DFT results

Within r2SCAN, a Ga atom (bonded to 4 O; 3.50 Å from the defect) at interstitial H (charge -1; as a hydroxyl; nearest metals In at 2.3 Å, Ga at 2.5 Å, Ga at 2.6 Å, Ga at 2.7 Å and Zn at 3.0 Å) in In-Ga-Zn oxide (amorphous, 2:3:1 metal atomic ratio) (remark: not checked against measurements; a learned potential made the glass; metals trap two of the electrons, and in HSE06 such forms are almost never as stable as charge +1; includes a lasting rearrangement of the glass; without the cell's charged background, about 0.2 eV higher per unit of positive charge; with the core hole its sign may differ) is found to have an initial-state Ga 1s core-level binding energy shift relative to the Ga average in the defect-free film of -0.20 eV and an initial-state ΔBE(Ga 1s) vs. the same atom without the defect of -0.18 eV. Within r2SCAN, a Ga atom (with a share of the trapped electrons; neighbours O at 1.91, 1.93 and 1.97 Å; nearest metal Zn at 2.42 Å; 3.77 Å from the defect) at interstitial H (charge -1; as a hydroxyl; nearest metals Zn at 2.5 Å, In at 2.6 Å, In at 2.7 Å, In at 2.7 Å and In at 2.7 Å) in amorphous InGaZnO4 (cooled at 3 K/ps) (remark: not checked against measurements; a learned potential made the glass; metals trap two of the electrons, and in HSE06 such forms are almost never as stable as charge +1; includes a lasting rearrangement of the glass; without the cell's charged background, about 0.2 eV higher per unit of positive charge; with the core hole its sign may differ) is found to have an initial-state Ga 1s core-level binding energy shift relative to the Ga average in the defect-free film of -0.10 eV and an initial-state ΔBE(Ga 1s) vs. the same atom without the defect of -0.04 eV. A Ga atom (neighbours O at 1.84, 1.85 and 1.89 Å; H at 1.57 Å; nearest metal Ga at 2.95 Å; 1.57 Å from the defect) at an O vacancy holding one H (charge -1; as H on metal; the missing O was bonded to 3 Ga; nearest metals Ga at 1.4 Å, Ga at 1.9 Å, Ga at 2.0 Å, Ga at 3.2 Å and Ga at 3.5 Å) in amorphous In-Ga mixed oxide with a molar In-to-Ga ratio of 1:5 was studied in r2SCAN (remark: not checked against measurements; a learned potential made the glass; metals trap two of the electrons, and in HSE06 such forms are almost never as stable as charge +1; without the cell's charged background, about 0.2 eV higher per unit of positive charge; with the core hole its sign may differ), where its initial-state Ga 1s core-level binding energy shift relative to the Ga average in the defect-free film equals -0.22 eV and its initial-state ΔBE(Ga 1s) vs. the same atom without the defect equals -0.13 eV. Within r2SCAN, a Ga atom (with a share of the trapped electrons; neighbours O at 1.84, 1.88 and 1.94 Å; nearest metal In at 2.90 Å; 1.72 Å from the defect) at an O vacancy (charge 0; the missing O was bonded to 3 In and 1 Ga; nearest metals Ga at 1.7 Å, In at 1.9 Å, In at 2.4 Å, In at 2.9 Å and In at 3.5 Å) in amorphous In-Ga-Zn oxide (In:Ga:Zn = 10:1:1) (remark: not checked against measurements; a learned potential made the glass; with the core hole its sign may differ) is found to have an initial-state Ga 1s core-level binding energy shift relative to the Ga average in the defect-free film of 0.24 eV and an initial-state ΔBE(Ga 1s) vs. the same atom without the defect of 0.19 eV. A Ga atom (bonded to 4 O; 3.48 Å from the defect) at interstitial H (charge -1; as H on metal; nearest metals Zn at 1.7 Å, Ga at 1.7 Å, Ga at 2.8 Å, Ga at 3.0 Å and Ga at 3.4 Å) in amorphous Ga-Zn mixed oxide with a molar Ga-to-Zn ratio of 2:1 was studied in r2SCAN (remark: not checked against measurements; a learned potential made the glass; usually not the lowest form at this charge; without the cell's charged background, about 0.2 eV higher per unit of positive charge; with the core hole its sign may differ), where its initial-state Ga 1s core-level binding energy shift relative to the Ga average in the defect-free film equals -0.30 eV and its initial-state ΔBE(Ga 1s) vs. the same atom without the defect equals -0.23 eV. Within r2SCAN, a Ga atom (bonded to 4 O; 2.52 Å from the defect) at interstitial H (charge -1; as a hydroxyl; nearest metals Zn at 2.5 Å, Ga at 2.5 Å, Ga at 2.6 Å, Zn at 2.9 Å and Ga at 3.1 Å) in In-Ga-Zn oxide (amorphous, 1:2:1 metal atomic ratio) (remark: not checked against measurements; a learned potential made the glass; it may ionize in a larger cell; metals trap two of the electrons, and in HSE06 such forms are almost never as stable as charge +1; includes a lasting rearrangement of the glass; without the cell's charged background, about 0.2 eV higher per unit of positive charge; with the core hole its sign may differ) is found to have an initial-state Ga 1s core-level binding energy shift relative to the Ga average in the defect-free film of -0.55 eV and an initial-state ΔBE(Ga 1s) vs. the same atom without the defect of -0.33 eV. A Ga atom (with a share of the trapped electrons; neighbours O at 1.86, 1.93 and 2.01 Å; nearest metal Ga at 2.59 Å; 2.78 Å from the defect) at interstitial H (charge -1; as a hydroxyl; nearest metals Ga at 2.5 Å, In at 2.7 Å, Ga at 2.8 Å, Ga at 3.0 Å and In at 3.1 Å) in amorphous In-Ga mixed oxide with a molar In-to-Ga ratio of 1:2 was studied in r2SCAN (remark: not checked against measurements; a learned potential made the glass; metals trap two of the electrons, and in HSE06 such forms are almost never as stable as charge +1; without the cell's charged background, about 0.2 eV higher per unit of positive charge; with the core hole its sign may differ), where its initial-state Ga 1s core-level binding energy shift relative to the Ga average in the defect-free film equals -0.21 eV and its initial-state ΔBE(Ga 1s) vs. the same atom without the defect equals -0.12 eV. Within r2SCAN, a Ga atom (neighbours O at 1.85, 1.95, 1.97 and 2.22 Å; H at 1.57 Å; nearest metal Ga at 3.10 Å; 1.57 Å from the defect) at interstitial H (charge -1; as H on metal; nearest metals Ga at 1.6 Å, Zn at 2.4 Å, Ga at 2.8 Å, Zn at 2.9 Å and Ga at 3.0 Å) in amorphous In-Ga-Zn oxide (In:Ga:Zn = 1:4:1) (remark: not checked against measurements; a learned potential made the glass; usually not the lowest form at this charge; without the cell's charged background, about 0.2 eV higher per unit of positive charge; with the core hole its sign may differ) is found to have an initial-state Ga 1s core-level binding energy shift relative to the Ga average in the defect-free film of -0.13 eV and an initial-state ΔBE(Ga 1s) vs. the same atom without the defect of -0.60 eV. A Ga atom (neighbours O at 1.86, 1.96, 1.98 and 2.14 Å; H at 1.62 Å; nearest metal Ga at 3.07 Å; 1.62 Å from the defect) at interstitial H (charge -1; as H on metal; nearest metals Ga at 1.6 Å, Ga at 1.9 Å, Ga at 2.9 Å, Ga at 3.0 Å and Ga at 3.4 Å) in Ga2O3 (amorphous) was studied in r2SCAN (remark: not checked against measurements; a learned potential made the glass; usually not the lowest form at this charge; includes a lasting rearrangement of the glass; without the cell's charged background, about 0.2 eV higher per unit of positive charge; with the core hole its sign may differ), where its initial-state Ga 1s core-level binding energy shift relative to the Ga average in the defect-free film equals -0.13 eV and its initial-state ΔBE(Ga 1s) vs. the same atom without the defect equals -0.09 eV. A Ga atom (bonded to 4 O; 3.29 Å from the defect) at an O vacancy holding two H (charge 0; as two H on metals; the missing O was bonded to 2 Ga and 1 Zn; nearest metals Ga at 1.7 Å, Ga at 2.9 Å, Ga at 3.1 Å, Zn at 3.6 Å and Ga at 3.7 Å) in amorphous Ga-Zn mixed oxide with a molar Ga-to-Zn ratio of 1:1 was studied in r2SCAN (remark: not checked against measurements; a learned potential made the glass; includes a lasting rearrangement of the glass; with the core hole its sign may differ), where its initial-state Ga 1s core-level binding energy shift relative to the Ga average in the defect-free film equals -0.18 eV and its initial-state ΔBE(Ga 1s) vs. the same atom without the defect equals -0.17 eV. A Ga atom (neighbours O at 1.81, 1.87, 1.99 and 2.08 Å; H at 1.59 Å; nearest metal Ga at 3.04 Å; 1.58 Å from the defect) at an O vacancy with one H 3.2 Å away (charge -1; as H on metal; the missing O was bonded to 3 In and 1 Ga; the metals nearest to the vacant site are Ga at 1.7 Å, In at 1.8 Å, In at 2.5 Å, Ga at 3.6 Å and Ga at 3.7 Å) in amorphous In-Ga oxide (In:Ga = 1:1) was studied in r2SCAN (remark: not checked against measurements; a learned potential made the glass; metals trap two of the electrons, and in HSE06 such forms are almost never as stable as charge +1; without the cell's charged background, about 0.2 eV higher per unit of positive charge; with the core hole its sign may differ), where its initial-state Ga 1s core-level binding energy shift relative to the Ga average in the defect-free film equals 0.05 eV and its initial-state ΔBE(Ga 1s) vs. the same atom without the defect equals 0.25 eV. Within r2SCAN, a Ga atom (bonded to 4 O; 3.69 Å from the defect) at an O vacancy (charge 0; the missing O was bonded to 1 Ga and 3 Zn; nearest metals Ga at 1.6 Å, Zn at 1.7 Å, Zn at 2.6 Å, Zn at 2.8 Å and Ga at 3.2 Å) in amorphous Ga-Zn mixed oxide with a molar Ga-to-Zn ratio of 1:5 (remark: not checked against measurements; a learned potential made the glass; with the core hole its sign may differ) is found to have an initial-state Ga 1s core-level binding energy shift relative to the Ga average in the defect-free film of -0.05 eV and an initial-state ΔBE(Ga 1s) vs. the same atom without the defect of -0.05 eV.